Crystal; Symmetry; Case; Functional; Result
TaRu4Al3; P4/mmm; -; SCAN; density of states within about 0.2 eV of the Fermi level 0.505 states/eV per atom
Y3Mg2Al; P4/mmm; -; rev-vdW-DF2; density of states within about 0.2 eV of the Fermi level 0.925 states/eV per atom
LaRhSi; P4/nmm; -; BLYP; density of states within about 0.2 eV of the Fermi level 0.986 states/eV per atom
L12 PtAu3; -; -; DFT-LDA; "density of states within about 0.2 eV of the Fermi level 0.480 states/eV per atom; mean Fermi velocity 6.861 10⁵ m/s"
Sn3Ge2C; I-4m2; -; r2SCAN+D3(BJ); density of states within about 0.2 eV of the Fermi level 0.096 states/eV per atom
LaPdAsF; P4/nmm; -; optB88-vdW; density of states within about 0.2 eV of the Fermi level 0.892 states/eV per atom
PbTaO3; Pm-3m; -; vdW-DF3-opt1; density of states within about 0.2 eV of the Fermi level 0.429 states/eV per atom
Zr2N; P-31m; in the Zr2O lattice; DFT (PBEsol); density of states within about 0.2 eV of the Fermi level 0.879 states/eV per atom
Zr2SSeTe2; P3m1; uniaxially strained by +0.5% along [11-20]; vdW-DF3-opt2; "density of states within about 0.2 eV of the Fermi level 0.255 states/eV per atom; energy relative to the unstrained cell 0.133 meV/atom; uniaxial stress, positive in tension 0.399 GPa"
ZrCr2Mn; F-43m; -; LAK; "density of states within about 0.2 eV of the Fermi level 0.843 states/eV per atom; mean Fermi velocity 3.401 10⁵ m/s"
LaCu2GeSi; I4mm; -; DFT-LDA; density of states within about 0.2 eV of the Fermi level 0.265 states/eV per atom
BaCuSn; P63/mmc; -; vdW-DF-C09; density of states within about 0.2 eV of the Fermi level 0.971 states/eV per atom
CuPd2; I4/mmm; -; HSE06 hybrid DFT; "density of states within about 0.2 eV of the Fermi level 0.380 states/eV per atom; mean Fermi velocity 8.394 10⁵ m/s"
RuPt; I41/amd; -; r2SCAN+SOC; "density of states within about 0.2 eV of the Fermi level 0.984 states/eV per atom; mean Fermi velocity 4.454 10⁵ m/s"
Hf2ZrN; Cmmm; -; HISS; "density of states within about 0.2 eV of the Fermi level 0.318 states/eV per atom; mean Fermi velocity 5.160 10⁵ m/s"
LiZrSe2; P-3m1; +1.5% uniaxial strain along [0001], other dimensions held; HSE06 hybrid DFT; "density of states within about 0.2 eV of the Fermi level 0.354 states/eV per atom; mean Fermi velocity 5.912 10⁵ m/s; energy relative to the unstrained cell 1.296 meV/atom; uniaxial stress, positive in tension 1.350 GPa"